{"compound": "amorphous SiO2 with 4.1 OH per nm²", "system": "MoOCl4 adsorbed on a full inhibitor layer of acetic acid (bound by AcOH + OH* → C2H3O2* + H2O; 3.4 per nm²), 1.45 nm² cell", "method": "HSE06-D3(BJ)//r²SCAN+rVV10", "remark": "not checked against measurements; one patch of a glass that a learned potential made; the slab has a lower form", "adsorption energy for molecular (undissociated) adsorption, negative if favourable [eV]": -1.04}
{"compound": "clean Si(001)-2x1", "system": "reaction PH2C(CH3)3(g) → PHC(CH3)3* + H* (dissociative adsorption) at neighbouring atoms of two dimers in one row (bare Si and bare Si), 2.36 nm² cell", "method": "RPBE//r²SCAN+rVV10", "remark": "r2SCAN+rVV10 missed its lab check on barriers; the path was followed in a higher electronic state", "E_a (relative to the adsorbed state) [eV]": 0.46, "TS energy vs. separated reactants [eV]": -0.39, "reverse barrier [eV]": 0.76}
{"compound": "a-GaZnO (Ga:Zn = 1:2)", "system": "Zn atom (bonded to 4 O at 1.88 to 1.99 Å), defect-free, quenched sample 2", "method": "r²SCAN with semicore states", "remark": "such values missed their lab check; a learned potential made the glass", "⁶⁷Zn quadrupole coupling C_Q (eQV_zz/h) [MHz]": 27.5}
{"compound": "TaC", "space_group": "Fm-3m", "system": "vacancy-assisted Zn migration, on C's site, paired with a vacancy of C", "method": "r2SCAN meta-GGA", "net Bader charge of the Zn atom in the transition state [e]": -0.32, "transition-state zinc magnetic moment [Bohr magnetons]": 0.0, "transition-state relaxation volume [Å^3]": 13.9, "minimum Zn-C distance at the transition state [angstrom]": 2.11, "minimum Zn-Ta distance at the transition state [angstrom]": 2.24}